[the Wannier-Mott model (on r2SCAN's masses and permittivity)] CsRb3S2 (space group Pmc21): excitonic binding energy EB from the Mott–Wannier model = 0.320 eV, effective Bohr radius of the Mott-Wannier exciton = 6.6 Å
[DFT (PBE)] AgLa4BiO4 (space group Cmmm): theoretical minimum vertical gap between the valence and conduction bands = 0.69 eV
[DFT (r2SCAN)] Hf2GaSb3 (space group P-4m2): formation energy = -0.51 eV per atom
[r2SCAN+rVV10] BaBiTeS2 (space group Pm): mean atomic volume = 31.0 Å^3/atom
[DFT (r2SCAN)] LiMn2CuP2 (space group P4_222): formation energy = -0.56 eV per atom
[r2SCAN+U] MnGe(BO3)2 (space group R-3): theoretical electronic band gap = 4.00 eV
[DFT (r2SCAN)] FePO4 (iron phosphate) (space group Fddd): mass density = 1.80 g/cm³, energy relative to competing phases = 35 meV/atom, cohesive energy = 5.31 eV per atom [observed: FePO4 (α, P3121): density = 3.05 g/cm³]
[HSEsol] NaYSn2Se4 (space group C2/m): formation energy = -1.15 eV per atom
[r2SCANh] Yb2YF7 (space group C2/c): formation energy = -4.26 eV per atom
[DFT (r2SCAN)] NbCo2Pd (space group I4/mmm): mean atomic volume = 13.8 Å^3/atom
[DFT (r2SCAN)] KNaCuAu3 (space group R3m): bulk modulus K = 70 GPa
[DFT (PBE)] ZrI2Cl2 (space group Cmmm): total magnetic moment per atom = 0.00 μB per atom
[r2SCAN+rVV10] LiLaZnAs2 (space group P3m1): mean atomic volume = 21.9 Å^3/atom
[r2SCAN+U] RbFe2F7 (space group Cm): mass density = 4.34 g/cm³, energy relative to competing phases = 326 meV/atom, DOS(EF) = 0.65 per eV per atom
[hybrid DFT (HSE06)] DyI3 (dysprosium iodide) (space group Cmcm) (remark: 4f levels left out): theoretical minimum vertical gap between the valence and conduction bands = 2.68 eV
[GW (G0W0@r2SCAN)] TlSbTeSe (space group Pm), start: r²SCAN: theoretical electronic band gap = 0.56 eV